First-principles data

compound, space group, system, theory, remark, result
orthorhombic Y₂SSe₂, No. 71, "(010) slab, 8.4 Å film", WC, -, conduction band minimum below the vacuum level 4.01 eV
orthorhombic HgZn₄S₃Se₂, No. 44, -, r²SCAN+SOC, doubtful: it includes the strain energy of another functional's geometry, E_f -0.77 eV/atom
Hf3TaMn2Au18, I4mm, -, DFT (r2SCAN), -, net spin moment 0.47 Bohr magnetons per atom
monoclinic HgGa₂Se₂, No. 12, "(010) slab, 9.3 Å film", DFT (r2SCAN), -, computed lowest direct bandgap 1.207 eV
cubic IrPTe, No. 198, -, TPSS, -, hole eff. mass (directional harmonic avg.) 0.328 m_0
B3N2P, C222, "neutral P-on-B antisite (next to 3 N and 1 P), 24-atom cell, from the pure elements", r²SCAN+D4, -, formation enthalpy 3.89 eV
hexagonal ScCu₃Ga₂, No. 194, "(101̄0) slab, 10.7 Å film", MACE-MPA-0 (machine-learned potential), -, γ_surf 1.27 J m-2
Co4PtNi, Pmm2, "(110) surface, 8.2 Å film", DFT (r2SCAN), -, workfunction 5.03 eV
fergusonite LaNbO4, C2/c, "Ca substituting for La, 1 in 4", PET-OMat-S+D3(BJ) (machine-learned potential), -, ΔE_sub 3.71 eV
orthorhombic Ti₄MoIr₃, No. 69, -, DFT (PBEsol), -, atomic volume 14.6 A^3/atom
Ta4GaGeC2, P-6m2, "(11-20) surface, 4.7 Å film", SevenNet-l3i5 (machine-learned potential), -, γ_surf 2.19 J m-2
ZnIn2Se4, P-42m, "Cl substituting for Se, 1 in 16", DFT (r2SCAN), -, cell parameter a 5.878 Å; unit cell dimension c 5.645 Å; average distance from the dopant site to its 3 nearest neighbors 2.653 Å; volume change per atom 1.649 %
Y3Ag2Al, P-3m1, "(10-10) surface, 8.7 Å film", hybrid DFT (HSE06), -, workfunction 2.91 eV
tetragonal BaYCo₂O₅, No. 123, -, DFT (PBEsol), -, mean density of states in a window of roughly ±0.4 eV centred on E_F 0.720 states/eV per atom; near-E_F spin polarization -47.78 %; largest local magnetic moment (spin contribution) 0.720 Bohr magnetons
Ag5Cu2, R-3m, "(11-20) surface, 7.0 Å film", DFT (PBEsol), -, γ_surf 1.23 J m-2
BaSbH, P1, "Ge substituting for Sb (7-fold site), 1 in 12", DFT (PBEsol), doubtful, net spin magnetisation per cell 0.477 Bohr magnetons; largest local magnetic moment (spin contribution) 0.129 Bohr magnetons
tetragonal ScRh₂NiB, No. 123, "substitutional ruthenium impurity at the rhodium site, 1 in 12", DFT (PBEsol), -, mean density of states in a window of roughly ±0.4 eV centred on E_F 0.421 states/eV per atom
monoclinic Ca₄Mg₂As₂BiSb, No. 8, -, DFT (PBEsol), -, E_f -0.95 eV/atom
body-centered cubic Au, -, "scandium substitutional, 1 in 32", r²SCAN+SOC, -, mean density of states in a window of roughly ±0.4 eV centred on E_F 0.274 states/eV per atom
MgZrPd2, Fm-3m, "(110) surface, 9.2 Å film", r²SCAN+D3(BJ)-ATM, -, computed energy gap 0.00 eV
hexagonal beta-CuCNS, -, "substitutional iodine impurity at the sulfur site, 1 in 8", SevenNet-l3i5 (machine-learned potential), -, ΔE_sub 1.40 eV
tetragonal MgHfAl₂, No. 123, -, hybrid DFT (HSE06), -, mean density of states in a window of roughly ±0.4 eV centred on E_F 0.273 states/eV per atom
hexagonal MoNi₅, No. 189, "(101̄0) slab, 15.1 Å film", hybrid DFT (HSE06), -, computed energy gap 0.00 eV
HfNb11, Cmmm, -, DFT (r2SCAN), -, mean density of states in a window of roughly ±0.4 eV centred on E_F 1.359 states/eV per atom